DFT (PBE) run on LaSi2NbO8 [I-4m2], under biaxial strain of +2.25% in the (001) plane, other dimensions fixed finished: total energy per atom referenced to zero strain = 11.22 meV atom⁻¹, mean biaxial stress (tension positive) = 6.484 GPa
rVV10 run on alpha-tin monoxide [P4/nmm] (remark: without LO-TO splitting) finished: highest optical phonon frequency at Γ = 429 cm^-1
DFT (PBE) run on Co3PdMn2 [P3m1] (remark: doubtful: the cell isn't fully relaxed) finished: ΔH_f = 0.1 eV/atom
PET-OMat-S (machine-learned potential) run on NbRuCo2 [P4/mmm] finished: incompressibility = 224 GPa
MACE-MPA-0 (machine-learned potential) run on ordered Sn3.5Ge1.5C [P3m1] finished: lowest q = 0 optical phonon frequency ν_opt (minus sign if imaginary) = -211.6 cm^-1
DFT (PBE) run on TaCu [P4/mmm] finished: atomic volume = 15 Å3/atom
DFT (r2SCAN) run on Pt3Pd3GeSi2 [P-62m], +3.6% biaxial strain in the (0001) plane, other dimensions held finished: average nearest-neighbour interatomic distance = 2.486 Å, shortest center-to-vertex distance in the Pd coordination polyhedron = 2.587 Å, longest center-to-vertex distance in the Pd coordination polyhedron = 2.972 Å
HSE06@PBE run on B2CS [R3m], P = 4.5 GPa finished: theoretical E_gap = 1.9 eV
DFT (PBEsol) run on NaScO2 [I41/amd], P = 3 GPa finished: lowest q = 0 optical phonon frequency ν_opt (minus sign if imaginary) = 135.3 cm^-1, mean clamped-ion dielectric constant = 4.229, zero-frequency electronic refractive index (directional average) = 2.056, linear birefringence (e-ray index minus o-ray index) = 0.008
DFT (PBEsol) run on TaRuN2 [P3m1], P = 10 GPa finished: theoretical E_gap = 0.0 eV
DFT (LDA) run on ordered Hg0.5Zn0.5Se [R3m], under biaxial strain of +2.4% in the (11-20) plane, other dimensions fixed finished: total energy per atom referenced to zero strain = 11.75 meV atom⁻¹, mean biaxial stress (tension positive) = 3.121 GPa
r2SCAN+D3(BJ) run on H4SnN2F2 [C2/m], shear strain of +1.5% between the [001] and [010] directions finished: electron effective mass = 0.41 m0
DFT (r2SCAN) run on Zn3PAs [Cmme] finished: ρ_calc = 5.280 g cm⁻³, average nearest-neighbour interatomic distance = 2.464 Å, lattice constant a = 8.024 Å, length of lattice vector b = 8.216 Å, lattice parameter c = 5.764 Å, mean first-shell distance at the Zn site = 2.586 Å
DFT (r2SCAN) run on ScLi2 [I4/mmm], lattice parameters set to ScAg2 values finished: electronic density of states near the Fermi level (within about 0.2 eV) = 0.756 states/eV per atom, mean Fermi velocity ⟨v_F⟩ = 3.227 10⁵ m/s
r2SCAN+rVV10 run on tetragonal strontium hafnate [I4/mcm] (remark: doubtful: it includes the strain energy of another functional's geometry) finished: relative energy E_rel (reference: Cmcm structure) = 0.88 meV atom⁻¹
LAK run on TiNbO4 [Cmmm] finished: electronic density of states near the Fermi level (within about 0.2 eV) = 0.561 states/eV per atom
DFT (r2SCAN) run on Li2CdSnS4 [Pmn21] finished: theoretical E_g^dir = 2.497 eV; vs measured: optical gap 3.26 eV (diffuse-reflectance spectroscopy)
PBE+D3(BJ) run on Hf2TiS6 [C2/m], (001) biaxial strain, ε = +2% finished: m_h* (harmonic average over directions) = 0.579 m0, total energy per atom referenced to zero strain = 8.077 meV atom⁻¹, mean biaxial stress (tension positive) = 3.209 GPa
DFT (PBEsol) run on ordered Sn0.5Si0.5O2 [Cmmm], (010) biaxial strain, ε = +1.5% finished: atomic volume = 10 Å3/atom
DFT (r2SCAN) run on TiTa2NbO8 [Immm], +2% uniaxial strain along [100] finished: electronic density of states near the Fermi level (within about 0.4 eV) = 0.566 states/eV per atom, total energy per atom referenced to zero strain = 2.818 meV atom⁻¹, tension-positive uniaxial stress = 3.674 GPa
PBE+D3 run on ordered Sn0.25Si0.75O2 [R3m] (remark: doubtful: it includes the strain energy of another functional's geometry) finished: ΔH_f = -2.2 eV/atom
DFT (PBE) run on BeCd2ZnSe4 [Pm], (100) biaxial strain, ε = +0.75% finished: atomic volume = 25 Å3/atom
MACE-MPA-0 (machine-learned potential) run on Pb2ZrTiO6 [Pmm2], +1% biaxial strain in the (001) plane finished: total energy per atom referenced to zero strain = 0.551 meV atom⁻¹, mean biaxial stress (tension positive) = 0.514 GPa
PBE+D3(BJ) run on vanadium oxytrifluoride (VOF3) [P21/c] finished: ΔH_f = -2.6 eV/atom